First-principles data

compound & space group & case & method & remark & chemical ordering energy from a cluster expansion fitted to a machine-learning potential and rescaled to DFT [meV/atom] \\
\hline
InCd2CuS4 & I-42m, #121 & pair: Cd Cu & PET-MAD, in a cluster expansion on structures that the potential relaxed and DFT didn't & not scaled to DFT & 12 \\